Calculated properties

An O atom (bonded to 3 In; to 4 In without the defect; 3.12 Å from the defect) at interstitial H (charge -1; as H on metal; nearest metals In at 1.7 Å, Ga at 2.3 Å, In at 3.0 Å, Ga at 3.2 Å and Ga at 3.2 Å) in amorphous InGaO_x (In/Ga = 3/1) was studied in HSE06 on r2SCAN geometries (remark: such values missed their lab check; a learned potential made the glass; the structure isn't a minimum in HSE06; usually not the lowest form at this charge; includes a lasting rearrangement of the glass), where its quadrupole coupling C_Q of ¹⁷O equals 3.23 MHz. Within LAK on r2SCAN geometries, an O atom (bonded to 3 Ga; 3.21 Å from the defect) at interstitial H (charge -1; as a hydroxyl; nearest metals Ga at 2.5 Å, Ga at 2.7 Å, In at 2.8 Å, In at 3.0 Å and Ga at 3.2 Å) in amorphous mixed oxide of indium, gallium and zinc in the atomic proportions 2:3:1 (remark: such values missed their lab check; a learned potential made the glass; it may ionize in a larger cell; metals trap two of the electrons, and in HSE06 such forms are almost never as stable as charge +1) is found to have a quadrupole coupling C_Q of ¹⁷O of 5.60 MHz. An O atom (bonded to 2 In and 1 Ga at 1.88 to 2.11 Å) in amorphous InGaZnO4 of low density (4.75 g/cm³) (defect-free, quenched sample 7) was studied in LAK on r2SCAN geometries (remark: such values missed their lab check; a learned potential made the glass), where its quadrupole coupling C_Q of ¹⁷O equals 4.91 MHz. Within r2SCAN with semicore states, an O atom (bonded to 4 Ga at 1.88 to 2.15 Å) in Ga2O3 in the amorphous phase (quenched, defect-free, sample ID 3) (remark: such values missed their lab check; a learned potential made the glass) is found to have a quadrupole coupling C_Q of ¹⁷O of 3.10 MHz. An O atom (bonded to 3 In; 3.64 Å from the defect) at interstitial H (charge -1; as H on metal; nearest metals Zn at 1.6 Å, Zn at 1.7 Å, Ga at 3.1 Å, In at 3.3 Å and In at 3.3 Å) in amorphous mixed oxide of indium, gallium and zinc in the atomic proportions 3:1:2 was studied in r2SCAN (remark: such values missed their lab check; a learned potential made the glass; usually not the lowest form at this charge), where its quadrupole coupling C_Q of ¹⁷O equals 5.28 MHz and its field-gradient asymmetry η equals 0.21. Within r2SCAN with semicore states, an O atom (bonded to 2 In and 1 Zn at 1.92 to 2.18 Å) in amorphous InZnO_x (In/Zn = 1/1) (quenched, defect-free, sample ID 2) (remark: such values missed their lab check; a learned potential made the glass) is found to have a quadrupole coupling C_Q of ¹⁷O of 4.45 MHz. Within r2SCAN, an O atom (bonded to 2 Ga and 1 Zn; 2.96 Å from the defect) at an O vacancy holding one H (charge +1; as H on metal; the missing O was bonded to 1 Ga and 2 Zn; nearest metals Ga at 1.9 Å, Zn at 2.0 Å, Zn at 2.3 Å, In at 3.0 Å and Ga at 3.4 Å) in amorphous In-Ga-Zn oxide (In:Ga:Zn = 5:1:3) (remark: such values missed their lab check; a learned potential made the glass) is found to have a quadrupole coupling C_Q of ¹⁷O of 5.71 MHz and a field-gradient asymmetry η of 0.33. Within HSE06 on r2SCAN geometries, an O atom (bonded to 2 In and 1 Zn; 3.17 Å from the defect) at interstitial H (charge -1; as H on metal; nearest metals In at 1.8 Å, In at 2.1 Å, Ga at 2.9 Å, In at 3.6 Å and In at 3.7 Å) in amorphous mixed oxide of indium, gallium and zinc in the atomic proportions 10:1:1 (remark: such values missed their lab check; a learned potential made the glass; usually not the lowest form at this charge) is found to have a quadrupole coupling C_Q of ¹⁷O of 4.62 MHz. An O atom (bonded to 2 In and 1 Ga; 2.90 Å from the defect) at interstitial H (charge +1; as a hydroxyl; nearest metals In at 2.6 Å, In at 2.6 Å, In at 2.7 Å, In at 2.8 Å and Zn at 3.5 Å) in amorphous In-Ga-Zn oxide (In:Ga:Zn = 5:1:6) was studied in LAK on r2SCAN geometries (remark: such values missed their lab check; a learned potential made the glass; includes a lasting rearrangement of the glass), where its quadrupole coupling C_Q of ¹⁷O equals 5.27 MHz. Within HSE06 on r2SCAN geometries, an O atom (bonded to 2 In and 1 Ga at 1.83 to 2.13 Å) in amorphous InGaO_x (In/Ga = 2/1) (quenched, defect-free, sample ID 1) (remark: such values missed their lab check; a learned potential made the glass) is found to have a quadrupole coupling C_Q of ¹⁷O of 5.48 MHz. Within r2SCAN, an O atom (bonded to 3 In and 2 Zn; 3.70 Å from the defect) at interstitial H (charge -1; as a hydroxyl; nearest metals Zn at 2.5 Å, Zn at 2.6 Å, In at 2.7 Å, In at 2.9 Å and Zn at 2.9 Å) in amorphous mixed oxide of indium, gallium and zinc in the atomic proportions 2:1:3 (remark: such values missed their lab check; a learned potential made the glass; it may ionize in a larger cell; metals trap two of the electrons, and in HSE06 such forms are almost never as stable as charge +1) is found to have a quadrupole coupling C_Q of ¹⁷O of 1.21 MHz and a field-gradient asymmetry η of 0.53. An O atom (bonded to 4 In at 2.16 to 2.32 Å) (the higher in coupling of 2 such) in amorphous InZnO_x (In/Zn = 5/1) (quenched, defect-free, sample ID 2) was studied in r2SCAN with semicore states (remark: such values missed their lab check; a learned potential made the glass), where its quadrupole coupling C_Q of ¹⁷O equals -1.55 MHz. An O atom (bonded to 2 In and 1 Zn; 3.19 Å from the defect) at an O vacancy holding one H (charge +1; as H on metal; the missing O was bonded to 3 In; nearest metals In at 2.0 Å, In at 2.1 Å, In at 2.8 Å, In at 3.3 Å and In at 3.7 Å) in amorphous InZnO_x (In/Zn = 2/1) was studied in r2SCAN (remark: such values missed their lab check; a learned potential made the glass), where its quadrupole coupling C_Q of ¹⁷O equals 5.18 MHz and its field-gradient asymmetry η equals 0.56. Within r2SCAN, an O atom (bonded to 1 Ga and 3 Zn; 3.18 Å from the defect) at interstitial H (charge -1; as a hydroxyl; nearest metals Ga at 2.3 Å, Zn at 2.4 Å, Ga at 2.7 Å, Ga at 2.8 Å and Zn at 2.9 Å) in amorphous GaZnO_x (Ga/Zn = 1/2) (remark: such values missed their lab check; a learned potential made the glass; metals trap two of the electrons, and in HSE06 such forms are almost never as stable as charge +1; the sign means little, as η is near 1) is found to have a quadrupole coupling C_Q of ¹⁷O of 2.94 MHz and a field-gradient asymmetry η of 0.92. An O atom (bonded to 1 In and 2 Ga; 3.98 Å from the defect) at an O vacancy (charge +2; the missing O was bonded to 2 In, 1 Ga and 1 Zn; nearest metals In at 2.1 Å, Ga at 2.2 Å, Zn at 2.5 Å, Zn at 3.6 Å and In at 3.6 Å) in amorphous mixed oxide of indium, gallium and zinc in the atomic proportions 1:3:2 was studied in LAK on r2SCAN geometries (remark: such values missed their lab check; a learned potential made the glass), where its quadrupole coupling C_Q of ¹⁷O equals 3.91 MHz. An O atom (bonded to 1 In and 3 Zn; 3.65 Å from the defect) at an O vacancy (charge 0; the missing O was bonded to 4 Zn; nearest metals Zn at 1.7 Å, Zn at 1.9 Å, Zn at 2.1 Å, Zn at 2.8 Å and Zn at 2.9 Å) in amorphous In-Zn oxide (In:Zn = 1:5) was studied in LAK on r2SCAN geometries (remark: such values missed their lab check; a learned potential made the glass; it may ionize in a larger cell), where its quadrupole coupling C_Q of ¹⁷O equals 3.88 MHz. Within HSE06 on r2SCAN geometries, an O atom (bonded to 1 Ga and 3 Zn; 3.22 Å from the defect) at an O vacancy holding one H (charge +1; as H on metal; the missing O was bonded to 3 In; nearest metals In at 2.0 Å, In at 2.5 Å, Zn at 2.8 Å, In at 2.9 Å and In at 3.3 Å) in amorphous mixed oxide of indium, gallium and zinc in the atomic proportions 4:2:3 (remark: such values missed their lab check; a learned potential made the glass) is found to have a quadrupole coupling C_Q of ¹⁷O of -3.86 MHz. An O atom (bonded to 2 In and 2 Zn; 2.74 Å from the defect) at an O vacancy holding two H (charge +2; as one H on metal and a hydroxyl; the missing O was bonded to 2 In and 2 Zn; nearest metals Zn at 1.9 Å, In at 2.2 Å, In at 2.2 Å, Zn at 2.6 Å and Zn at 3.5 Å) in amorphous mixed oxide of indium, gallium and zinc in the atomic proportions 2:1:1 was studied in HSE06 on r2SCAN geometries (remark: such values missed their lab check; a learned potential made the glass), where its quadrupole coupling C_Q of ¹⁷O equals 2.17 MHz. Within r2SCAN, an O atom (bonded to 4 Zn; 3.76 Å from the defect) at interstitial H (charge +1; as a hydroxyl; nearest metals Zn at 2.5 Å, Zn at 2.5 Å, Zn at 2.6 Å, Zn at 2.7 Å and Ga at 3.2 Å) in amorphous In-Ga-Zn oxide (In:Ga:Zn = 1:1:4) (remark: such values missed their lab check; a learned potential made the glass) is found to have a quadrupole coupling C_Q of ¹⁷O of 2.04 MHz and a field-gradient asymmetry η of 0.15. Within LAK on r2SCAN geometries, an O atom (bonded to 2 Ga and 1 Zn; 2.96 Å from the defect) at an O vacancy holding one H (charge -1; as H on metal; the missing O was bonded to 1 Ga and 3 Zn; nearest metals Ga at 1.5 Å, Zn at 1.7 Å, Zn at 1.8 Å, Zn at 2.0 Å and Ga at 3.3 Å) in amorphous GaZnO_x (Ga/Zn = 1/1) (remark: such values missed their lab check; a learned potential made the glass; metals trap two of the electrons, and in HSE06 such forms are almost never as stable as charge +1; the sign means little, as η is near 1) is found to have a quadrupole coupling C_Q of ¹⁷O of 4.57 MHz. An O atom (bonded to 1 In and 3 Zn; 3.40 Å from the defect) at interstitial H (charge +1; as a hydroxyl; nearest metals Ga at 2.5 Å, Ga at 2.5 Å, In at 2.6 Å, Ga at 2.9 Å and Ga at 3.3 Å) in amorphous mixed oxide of indium, gallium and zinc in the atomic proportions 1:2:1 was studied in r2SCAN (remark: such values missed their lab check; a learned potential made the glass), where its quadrupole coupling C_Q of ¹⁷O equals -2.53 MHz and its field-gradient asymmetry η equals 0.70. Within r2SCAN, an O atom (bonded to 3 In and 1 Zn; 3.29 Å from the defect) at interstitial H (charge -1; as H on metal; nearest metals In at 1.7 Å, In at 2.1 Å, In at 3.1 Å, In at 3.5 Å and Ga at 4.0 Å) in amorphous In-Ga-Zn oxide (In:Ga:Zn = 3:1:1) (remark: such values missed their lab check; a learned potential made the glass; usually not the lowest form at this charge; includes a lasting rearrangement of the glass) is found to have a quadrupole coupling C_Q of ¹⁷O of -1.42 MHz and a field-gradient asymmetry η of 0.68. Within HSE06 on r2SCAN geometries, an O atom (bonded to 2 Ga and 2 Zn; 3.80 Å from the defect) at interstitial H (charge -1; as a hydroxyl; nearest metals Zn at 2.4 Å, Zn at 2.4 Å, Zn at 2.6 Å, Ga at 2.7 Å and Ga at 2.8 Å) in amorphous mixed oxide of indium, gallium and zinc in the atomic proportions 1:3:6 (remark: such values missed their lab check; a learned potential made the glass; metals trap two of the electrons, and in HSE06 such forms are almost never as stable as charge +1; includes a lasting rearrangement of the glass) is found to have a quadrupole coupling C_Q of ¹⁷O of 2.96 MHz. An O atom (bonded to 2 In and 2 Zn; 2.39 Å from the defect) at interstitial H (charge -1; as H on metal; nearest metals Zn at 1.7 Å, Zn at 1.7 Å, Zn at 1.8 Å, Zn at 2.8 Å and In at 3.2 Å) in amorphous InZnO_x (In/Zn = 1/2) was studied in HSE06 on r2SCAN geometries (remark: such values missed their lab check; a learned potential made the glass; it may ionize in a larger cell; usually not the lowest form at this charge), where its quadrupole coupling C_Q of ¹⁷O equals 2.26 MHz. An O atom (bonded to 3 Ga; 1.96 Å from the defect) at an O vacancy (charge +2; the missing O was bonded to 3 Ga; nearest metals Ga at 1.8 Å, Ga at 2.1 Å, Ga at 2.3 Å, In at 2.8 Å and Ga at 3.3 Å) in amorphous mixed oxide of indium, gallium and zinc in the atomic proportions 1:4:1 was studied in r2SCAN (remark: such values missed their lab check; a learned potential made the glass; includes a lasting rearrangement of the glass), where its quadrupole coupling C_Q of ¹⁷O equals 5.50 MHz and its field-gradient asymmetry η equals 0.58. Within LAK on r2SCAN geometries, an O atom (bonded to 3 In at 2.13 to 2.20 Å) in amorphous In-Ga-Zn oxide (In:Ga:Zn = 4:1:1) (defect-free, quenched sample 4) (remark: such values missed their lab check; a learned potential made the glass) is found to have a quadrupole coupling C_Q of ¹⁷O of 1.75 MHz. Within r2SCAN, an O atom (bonded to 1 In and 2 Ga; 2.68 Å from the defect) at an O vacancy holding two H (charge 0; as two H on metals; the missing O was bonded to 1 In and 2 Ga; nearest metals Ga at 1.9 Å, Ga at 2.0 Å, In at 2.2 Å, In at 3.5 Å and Ga at 3.7 Å) in amorphous In-Ga oxide (In:Ga = 1:1) (remark: such values missed their lab check; a learned potential made the glass) is found to have a quadrupole coupling C_Q of ¹⁷O of 4.31 MHz and a field-gradient asymmetry η of 0.46. Within HSE06 on r2SCAN geometries, an O atom (bonded to 1 In, 1 Ga and 1 Zn; to 2 In, 1 Ga and 1 Zn without the defect; 3.72 Å from the defect) at interstitial H (charge -1; as a hydroxyl; nearest metals Zn at 2.5 Å, Ga at 2.5 Å, In at 2.7 Å, Ga at 2.8 Å and Ga at 2.8 Å) in amorphous mixed oxide of indium, gallium and zinc in the atomic proportions 2:2:1 (remark: such values missed their lab check; a learned potential made the glass; metals trap two of the electrons, and in HSE06 such forms are almost never as stable as charge +1) is found to have a quadrupole coupling C_Q of ¹⁷O of 5.41 MHz. An O atom (bonded to 1 In and 3 Ga; to 1 In and 2 Ga without the defect; 3.09 Å from the defect) at interstitial H (charge -1; as H on metal; nearest metals Ga at 1.6 Å, In at 2.5 Å, In at 2.7 Å, Ga at 3.2 Å and Ga at 3.3 Å) in amorphous mixed oxide of indium, gallium and zinc in the atomic proportions 3:2:1 was studied in HSE06 on r2SCAN geometries (remark: such values missed their lab check; a learned potential made the glass; usually not the lowest form at this charge; includes a lasting rearrangement of the glass), where its quadrupole coupling C_Q of ¹⁷O equals -3.04 MHz. Within LAK on r2SCAN geometries, an O atom (bonded to 2 Ga and 1 Zn at 1.81 to 2.02 Å) in amorphous mixed oxide of indium, gallium and zinc in the atomic proportions 1:1:2 (quenched, defect-free, sample ID 2) (remark: such values missed their lab check; a learned potential made the glass) is found to have a quadrupole coupling C_Q of ¹⁷O of 4.84 MHz. Within LAK on r2SCAN geometries, an O atom (bonded to 1 In and 2 Ga; 3.88 Å from the defect) at interstitial H (charge +1; as a hydroxyl; nearest metals Ga at 2.5 Å, Ga at 2.6 Å, In at 2.7 Å, Ga at 2.7 Å and In at 2.9 Å) in amorphous InGaO_x (In/Ga = 1/2) (remark: such values missed their lab check; a learned potential made the glass; includes a lasting rearrangement of the glass) is found to have a quadrupole coupling C_Q of ¹⁷O of 5.94 MHz. An O atom (bonded to 3 In at 2.01 to 2.10 Å) in In2O3 in the amorphous phase (quenched, defect-free, sample ID 1) was studied in r2SCAN (remark: such values missed their lab check; a learned potential made the glass), where its quadrupole coupling C_Q of ¹⁷O equals 6.40 MHz and its field-gradient asymmetry η equals 0.12.